First-principles data

vdW-DF2 run on orthorhombic ScIn3GaN5 (No. 44), (100) facet, 6.9 Å thick film (remark: doubtful: it includes the strain energy of another functional's geometry) finished: surface energy = 1.3 J/m2